NbGaO4 (No. 12) by DFT (PBEsol) => average electron effective mass 1.73 mₑ
Pt2Sn3S10 (No. 12) by mBEEF => average electron effective mass 0.80 mₑ
ZnMg4STe2Se2 (No. 1) by DFT (PBEsol) => average electron effective mass 0.17 mₑ
Cs2SeF4Cl2 (I4/m) by DFT (PBEsol) (remark: doubtful) => average electron effective mass 2.01 mₑ
NbBiO4 (No. 88) by DFT (PBEsol) => average electron effective mass 0.97 mₑ
BiSbO3 (P21) by DFT (PBEsol) (remark: doubtful) => average electron effective mass 0.64 mₑ
ZnCd2MgTe3S (No. 8) by r2SCAN meta-GGA => average electron effective mass 0.14 mₑ
Na2KCsSe2 (No. 99) by rSCAN => average electron effective mass 0.27 mₑ
BaPbCl4 (P4/mmm) by DFT (PBEsol) => average electron effective mass 0.43 mₑ
AgBSe2 (No. 122) by r²SCAN+D3(BJ)-ATM => average electron effective mass 0.36 mₑ
LaH2I (R-3m) by r²SCAN+D3(BJ) => average electron effective mass 1.92 mₑ
Sn4PbS5 (No. 79) by HISS => average electron effective mass 0.30 mₑ
InCuMgTe3 (No. 8) by r2SCAN meta-GGA => average electron effective mass 0.12 mₑ
In2Sr3As4 (No. 12) by MS1 => average electron effective mass 0.35 mₑ
K2CsBr3 (No. 71) by TASK => average electron effective mass 0.45 mₑ
HfCa6Se8 (No. 225) by r2SCAN meta-GGA => average electron effective mass 0.57 mₑ
TlLi2AsI6 (No. 148) by HSE12s => average electron effective mass 0.53 mₑ
Sb2OSSe (No. 12) by r²SCAN+D3(BJ) => average electron effective mass 0.29 mₑ
SnZn2Se4 (No. 111) by SOGGA11 => average electron effective mass 0.22 mₑ
Sb6S4Te5 (No. 8), isolated sheet, 2 layers by HSE06+D3(BJ) => average electron effective mass 0.15 mₑ
PbAuNaSe2 (No. 13) by DFT (PBEsol) => average electron effective mass 0.27 mₑ
AlInSrTe4 (No. 125) by r2SCAN meta-GGA => average electron effective mass 0.24 mₑ
Sr2Pb4O4BrCl3 (P1) by r²SCAN+rVV10 => average electron effective mass 0.55 mₑ
Al2Mg2Se3Te2 (No. 164), isolated sheet, 2 layers by PBEsol+D3(BJ) => average electron effective mass 0.26 mₑ